Calculated properties

Task: estimate the MACE-MPA-0 (machine-learned potential) result for Ga4Ge2La2Ni in I4/mmm.
Answer: volume 21 A^3/atom

Q: What does DFT (PBEsol) give for AuCu3Sn4 in P-3m1 (+0.5% uniaxial strain along [11-20])?
A: The volume is 19 A^3/atom.

Q: What does DFT (PBEsol) give for Sr2MgTe3 in P-3m1 (P3m1 order with 17% unlike pairs)?
A: The volume is 33 A^3/atom.

Q: What does r2SCAN+rVV10 give for GeSb4Se7 in P-3m1 (+1% [1-100] uniaxial strain)?
A: The volume is 26 A^3/atom.

Task: estimate the optB88-vdW result for CuRu in Pm-3m.
Answer: volume 13 A^3/atom

Q: What does rVV10 give for Xe in Im-3m?
A: The volume is 56 A^3/atom.

Task: estimate the SevenNet-0 (machine-learned potential) result for CoCu2SiTe4 in I-42m (remark: not the ground state).
Answer: volume 26 A^3/atom

Task: estimate the r2SCAN meta-GGA result for In3Ga2As2Sb3 in C2.
Answer: volume 30 A^3/atom